Simulation summary

Sc2ZrN3 (I4/mmm, #139) | PBEsol | volume: 11.3 Å³ per atom
NbPt2Ag (P4/mmm) | PBEsol | volume: 16.1 Å³ per atom